First-principles data

## epsilon-molybdenum trioxide, (001) plane strained biaxially by -1.5%
rev-vdW-DF2 results
strong-absorption edge at α = 10 × 10⁴ cm⁻¹: 2.950 eV
reflectance at 589 nm: 23.96 %
index of refraction at 589 nm: 2.917
extinction coefficient κ (λ = 589 nm): 0.000
index of refraction at 193 nm: 1.717
extinction coefficient κ (λ = 193 nm): 1.050
measured: unstrained MoO3 (Pnma): refractive index 2.3